Computed values

Compound & Symmetry & System & Method & Surface energy [J/m²] \\
\hline
intermetallic Lu5Ir2 & No. 15 & (1 1 0) surface, 11.6 Å thick layer & r2SCAN+SOC & 1.40 \\